rocksalt InN (Fm3̄m, #225), neutral N-site vacancy (V(N)), 32-site supercell, μ_In at the In-rich limit by revPBE (remark: doubtful: it includes the strain energy of another functional's geometry) -> formation energy 1.93 eV
Cd2SeTe (P3m1), (11-20) surface, 8.9 Å film by HSE06@PBE -> calculated E_g^dir 2.227 eV